Calculated properties

Compound	Symmetry	Functional	Plasma energy in r2SCAN, with any correction for spin-orbit coupling [eV]
InTe	Fm-3m	the bands' velocities (r²SCAN, with PBEsol's spin-orbit correction)	6.57